{"formula": "α-quartz silica", "case": "nearest-neighbor Oᵢ–Zr_Si pair, charge -2, atom: Zr with 5 O at 1.96 to 2.04 Å, part of the defect", "xc": "PBEsol ΔSCF on r2SCAN geometries", "remark": "such values missed their lab check, which had only other elements", "Zr 3d XPS chemical shift vs. Zr on the Si site (q = 0) [eV]": -2.40}